Calculated properties

cubic Pt3Al; MVS; density of states within about 0.4 eV of the Fermi level 0.603 states/eV per atom
Pt2CuAl [#123], cobalt substituting for aluminum (Co_Al), 1 of 8 replaced; r2SCAN; density of states within about 0.4 eV of the Fermi level 0.270 states/eV per atom; spin polarisation near the Fermi level -13.32 %; net spin moment of the cell 2.656 μB; largest spin moment on one atom 2.228 μB
CaCrMoO6 [#8]; r2SCAN+SOC; density of states within about 0.4 eV of the Fermi level 0.245 states/eV per atom; largest spin moment on one atom 1.658 μB; largest orbital moment on one atom, in size 0.012 μB
Ba2RhBiN [#123], boron substituting for nitrogen (B_N), 1 of 6 replaced; HSE06; density of states within about 0.4 eV of the Fermi level 0.355 states/eV per atom
Hf4CuGaC2 [#187], neutral vacancy on the hafnium sublattice (V_Hf) (site 1 of 2), supercell of 32 atoms; mBEEF; density of states within about 0.4 eV of the Fermi level 0.543 states/eV per atom
Hf4C2SbTe [P-6m2], Si substituting for C, 1 in 8; HISS; density of states within about 0.4 eV of the Fermi level 0.260 states/eV per atom
Cu3AlS4 [#121], neutral vacancy on the copper sublattice (V_Cu) (site 2 of 2), supercell of 40 atoms; r2SCAN+D3(BJ)-ATM; density of states within about 0.4 eV of the Fermi level 0.641 states/eV per atom
Ca2TiIr3 [#194], neutral vacancy on the titanium sublattice (V_Ti), supercell of 36 atoms; r2SCAN+SOC; density of states within about 0.4 eV of the Fermi level 0.679 states/eV per atom
Ag16SiGe [C2/m]; LDA (remark: doubtful); density of states within about 0.4 eV of the Fermi level 0.269 states/eV per atom
Ca4CuGa [I422], neutral O interstitial, 24-atom cell; TASK; density of states within about 0.4 eV of the Fermi level 0.676 states/eV per atom
ScAu4Zn3 [#123], neutral vacancy on the zinc sublattice (V_Zn) (site 2 of 3), supercell of 32 atoms; r2SCAN; density of states within about 0.4 eV of the Fermi level 0.323 states/eV per atom
Co2Al5 [#194]; HSE06 (remark: doubtful: the average over energy may be far from the value at the Fermi level itself, and can even change the other way); density of states within about 0.4 eV of the Fermi level 0.150 states/eV per atom
Rb2PdF5 [P4/mmm]; LDA; density of states within about 0.4 eV of the Fermi level 0.080 states/eV per atom
CrNi9Cu2 [#123], neutral chromium antisite on the nickel site (Cr_Ni) (site 3 of 4), supercell of 48 atoms; PBEsol; density of states within about 0.4 eV of the Fermi level 1.399 states/eV per atom; spin polarisation near the Fermi level -5.09 %; net spin moment of the cell 12.94 μB; largest spin moment on one atom 1.373 μB
Al4Zr2C5 [#166], chlorine substituting for carbon (Cl_C) (next to 3 Al and 3 Zr), 1 of 20 replaced; r2SCAN; density of states within about 0.4 eV of the Fermi level 0.117 states/eV per atom
TiTaPt2Al4 [#25]; r2SCAN; density of states within about 0.4 eV of the Fermi level 0.590 states/eV per atom